First-principles data

[LAK on r2SCAN geometries] amorphous In-Ga oxide (In:Ga = 1:1), O atom (bonded to 2 In and 1 Ga; 3.40 Å from the defect) at interstitial H (charge -1; as H on metal; nearest metals In at 1.8 Å, In at 2.2 Å, In at 2.5 Å, Ga at 3.0 Å and Ga at 3.2 Å) (remark: such values missed their lab check; a learned potential made the glass; usually not the lowest form at this charge): nuclear quadrupole coupling constant C_Q of ¹⁷O = 4.88 MHz